First-principles data

With DFT (PBEsol), we obtain for molybdenum lead oxide (Mo₃PbO₈) in Immm (remark: doubtful: the cell and its end members may not have kept one structure) an energy of mixing from PbO2 and MoO2 in the P42/mnm structure of -114.9 meV/atom.